transition state of the first step in aqueous-phase V-O cleavage of the V<sub>2</sub>O<sub>5</sub> model compound VO(OH)<sub>2</sub>-OVO(OH)<sub>2</sub> by F⁻, 3 further explicit waters, etchant at 1 mol/L, a path on which the metal first binds the new group; at this point: V-F forms and H transfer / B3LYP-D4/C-PCM / V-O bond distance (bond to the leaving group) 1.778 Å / magnitude of the imaginary frequency ν‡ 178 cm-1 / V···F distance for the bond being formed 2.344 Å / angle between the incoming and leaving groups at the reaction center 80 deg
rutile O<sub>2</sub>Sn, substitutional Fe on the Sn site, charge 0, spin 2, about D2h symmetry, nucleus: Sn with 6 O at 2.04 to 2.08 Å, 3.7 Å from the atom with the most spin, mean of 4 alike / HSE06 hybrid DFT (remark: the isotropic part lacks core polarization) / A(¹¹⁹Sn) principal value (smallest in magnitude) -7.07 MHz / ¹¹⁹Sn HFC tensor principal value (second largest in magnitude) -7.50 MHz / A(¹¹⁹Sn) principal value (largest in magnitude) -11.7 MHz
C_Zr in ZrSi<sub>2</sub>(021) (Si-terminated, site depth 1.1 Å), axes c < a < b, C relaxes off the site / RPBE on rescaled rev-vdW-DF2 geometries (remark: the same calculation in rev-vdW-DF2 missed its lab check on pure metals; metastable, as a structure with a displaced host atom lies lower) / E<sub>sub</sub> (C from CH<sub>4</sub>(g) − 2 H<sub>2</sub>(g), Zr to Zr(s)) 5.89 eV / E<sub>segr</sub> from a like site at 4.6 Å depth to this site (negative if exothermic) -0.75 eV
Rh (space group Fm-3m), free-standing 1.76 nm thick (111) film, 8 atomic layers, with 8 H atoms/nm² adsorbed in an ordered layer on the top face / PBEsol on rescaled r2SCAN geometries (remark: this method missed its lab check on elements' work functions) / (Φ<sub>top</sub> + Φ<sub>bottom</sub>)/2 5.30 eV
Al (space group Fm-3m, cubic), free-standing (111) nanofilm (thickness 0.69 nm), 3 layers of atoms, upper face decorated with ordered fluorine adatoms (7.3 nm⁻²), J ∥ [1-21], T = 300 K / PBEsol on rescaled r2SCAN geometries (remark: not checked against measurements; partly reconstructed from the ideal cut) / ballistic conductance normalised to width 13.8 G₀/nm / G<sub>ballistic</sub>/A 1.54 ×10¹⁵ S/m² / ballistic conductance per unit area relative to bulk 1.03 / CRTA conductivity divided by the bulk value at identical τ 0.907 / ballistic conductance relative to the clean film along the same crystal direction 1.22
Si(100)-(2×1) with every dimer capped by one OH and one H, the OH groups aligned on one side of the row, O atom (in C5H8O2; bonded to H and C; accepting an H bond from O, donating an H bond to O) of reacted acetylacetone (enol) (inserted into a surface Si-Si bond), coverage = 0.85/nm2 / PBEsol ΔSCF on r2SCAN+rVV10 geometries (remark: other products may be lower) / oxygen 1s ionisation energy referred to the adsorbate-free surface's vacuum level after calibration against a single measured line 537.62 eV
solid C11H23ClGeN2 (SMILES CC(C)[N]1C(C(C)(C)C)=[N+](C(C)C)[Ge-]1[Cl]), C2/c molecular crystal, primitive cell of 4 formula units, disorder represented by an ordered model / PBE0-D4//rev-vdW-DF2 (remark: the same calculation in rev-vdW-DF2 missed its lab check on differences between like compounds) / static-lattice sublimation energy 96.4 kJ/mol / ΔH<sub>sub</sub>(298 K) estimated as ΔE<sub>static</sub> − 2RT 91.4 kJ/mol / D4 dispersion correction to the static sublimation energy 95.4 kJ/mol
F-43m InP host with tellurium incorporated at 3.12% of the phosphorus lattice positions (6.1×10²⁰ cm⁻³), periodic doping, neutral charge state, lattice vectors held at pristine r2SCAN+rVV10 values, SOC off / TASK on r2SCAN geometries (remark: the same calculation in HSE06 missed its lab check) / theoretical electron-induced band gap change in the pristine host (jellium model, equal carrier density) -0.022 eV
bare Ir(111), S atom (in F3S; bonded to 3 F, and to Ir of the surface) of reacted SF6 (split into F3S (on Ir) and 3 × F (on Ir)), coverage 0.98 per nm² / r2SCAN ΔSCF on r2SCAN+rVV10 geometries (remark: its lab check passed, but had no case like this; other products may be lower) / S 2p3/2 binding energy (referenced to the Fermi level, calibrated to one measured line) 168.11 eV
clean Cu(111) surface, reaction Ru(tmm)(CO)3 → Ru(tmm)(CO)2* + CO* (Ru(tmm)(CO)3 = tricarbonyl(trimethylenemethane)ruthenium) at a full inhibitor layer of trichloro(propyl)silane (bound by Si(nPr)Cl3 → SiC3H7Cl2* + Cl*; 2.0 per nm²), 1.48 nm² supercell / rev-vdW-DF2//r2SCAN+rVV10 (remark: not checked against measurements; a spectator ligand has slipped on or left its metal; the inhibitors move aside, over an unknown barrier) / ΔE‡ relative to the separated reactants 1.69 eV / E<sub>TS</sub> − E<sub>IS</sub>, with the adsorbed state as initial state (IS) 2.16 eV / change in transition-state energy due to the inhibitor (inhibited − uninhibited, most favorable site on each) 1.75 eV / reaction energy from the separated reactants to the adsorbed products 1.66 eV
gas-phase reaction Mo(C6H6)(CO)3 → Mo(C6H6)(CO)2 + CO / a collision-limit estimate on ωB97M(2)//PBE0-D3(BJ) with Lindemann falloff (remark: not checked against measurements) / log10 of an upper bound on the rate constant in s⁻¹ at 300 °C, in 100 Pa of N<sub>2</sub> -1.3
CHCHCHCHC(ads) → CHCHCH(ads) + CHC(ads) on mixed-terminated (Al/Ir) IrAl(110) / optB88-vdW//rev-vdW-DF2 (remark: the same calculation in rev-vdW-DF2 missed its lab check) / transition-state energy relative to the adsorbed reactant 0.97 eV
4H-CSi, substitutional Sc on the C site, Wyckoff 2b site, 4-fold coordinated by Si, mean neighbour distance 1.88 Å / DD-RSH-CAM (remark: a lower state may be missing; a further charge may be stable; this method missed its lab check) / minimum stable charge q<sub>min</sub> -1 e
O vacancy with extra NH, near the a-SiO<sub>2</sub>/a-InGaZnO<sub>4</sub> interface, at a depth of 1.3 Å in amorphous InGaZnO<sub>4</sub> from interface 1 / HSE06 hybrid DFT (remark: one site in one model; the passivant doesn't stay bonded at the defect; includes a wider rearrangement of the stack; this method missed its lab check) / ε(+3/0) − E<sub>VBM</sub>, a-InGaZnO<sub>4</sub> 1.20 eV
the aqueous reaction Si(OH)3(NHBH2) + HF → BH2(NH2) + SiF(OH)3, undissociated molecules at 1 mol/L in pure water, no explicit solvent / r2SCAN-D4/SMD//B3LYP-D4 (remark: ωB97M-V favors borates' fluorination far too much, to judge by measurements; the continuum hydrates HF too weakly) / ΔG of reaction (25 °C) -96.7 kJ/mol
monoclinic HfO<sub>2</sub> (space group P2<sub>1</sub>/c, monoclinic), In–vacancy complex (In<sub>Hf</sub>–V<sub>O</sub>), charge 0, spin 1/2, on the O site with 3 Hf at a mean 2.08 Å, about C1 symmetry, nucleus: O with 2 Hf at 1.99 to 2.03 Å and 1 In at 2.21 Å, 2.21 Å from the atom with the most spin / HSE06 hybrid DFT (remark: this charge is never the stable one) / site-projected net spin of p character (PAW sphere) 0.061 electrons
bare TiSi<sub>2</sub>(001) in the C54 phase, reaction Hf(NMe2)4 → C8H23HfN4* + H* (by C-H scission; Hf(NMe2)4 = tetrakis(dimethylamido)hafnium) at a full inhibitor layer of pyridine (bound by pyridine → C5H4N* + H*; 3.8 per nm²), less one molecule per cell,, 1.57 nm² supercell / r2SCAN+rVV10 (remark: not checked against measurements; the slab has a lower form) / reaction energy from the separated reactants to the adsorbed products -0.15 eV
wet-etch step in which HF and H<sub>3</sub>O⁺ in water jointly break the B-O bond of the B<sub>2</sub>O<sub>3</sub> cluster model B(OH)<sub>2</sub>-OB(OH)<sub>2</sub>, with 3 extra water molecules treated explicitly, 1 mol L⁻¹ preassembled etchant, via an associative pathway / r2SCAN-D4/SMD//B3LYP-D4 (remark: this method missed its lab check; the change with temperature is unreliable) / log10 of the reaction rate per bond in 1/s from the Eyring equation at 80 °C with the preassociated etchant complex at 1 M 4.6
CHCHO* → HCO* + CH* on Ru(10-11) / r2SCAN+rVV10//rev-vdW-DF2 (remark: not checked against measurements) / reaction energy at infinite separation of the adsorbed species -0.97 eV
pair of neutral Sb atoms in vacuum, lowest electronic state found, relative to the separated-atom limit / scalar-relativistic CCSD(T) (remark: not checked against measurements) / interaction potential at an internuclear distance of 1.5 Å 35.75 eV / interaction potential at an internuclear distance of 1.6 Å 23.18 eV / interaction potential at an internuclear distance of 1.8 Å 8.453 eV / interaction potential at an internuclear distance of 2 Å 1.453 eV / interaction potential at an internuclear distance of 2.2 Å -1.597 eV / interaction potential at an internuclear distance of 2.4 Å -2.620 eV
methylated amorphous SiO2 (a model of SiOCH), with 2.8 Si-CH3 and 1.4 OH per nm², dicarbonyl(cyclopentadienyl)(ethyl)ruthenium adsorbed on a full inhibitor layer of (dimethylamino)trimethylsilane (bound by SiMe3(NMe2) + H* → SiC3H9* + C2H7N; 0.7 per nm²), 1.45 nm² cell / optB88-vdW//r2SCAN+rVV10 (remark: not checked against measurements; one patch of a glass that a learned potential made; the slab may have a lower form) / adsorption energy of the intact molecule, negative when bound -0.84 eV
SnO<sub>2</sub> (P42/mnm) doped on the O site at an atomic ratio Br/(Br+O) of 3.12% (1.7×10²¹ cm⁻³), periodic array of neutral dopants, at the undoped r2SCAN lattice, site symmetry m, no spin-orbit coupling / TASK on r2SCAN geometries (remark: not checked against measurements; another form is close in energy, and other methods may prefer it) / Fermi energy E<sub>F</sub> above the conduction-band minimum (CBM) 1.457 eV
gas-phase ion-pair formation e⁻ + BMe2(OCH2CF3) → BMe2⁺ + OCH2CF3⁻ + e⁻ / r2SCAN-D4//ωB97X-D3(BJ) (remark: not checked against measurements) / thermochemical threshold at 0 K 9.30 eV
aqueous [Ta(H2P2O7)(OH)3(H2O)], distorted octahedral, singlet, ligand bound by 2 phosphoryl O, protonated at phosphoryl O ×2; ligand, in any protonation state: pyrophosphate / B3LYP-D4/C-PCM with no outer waters / largest harmonic vibrational wave number ν̃ 3814 cm-1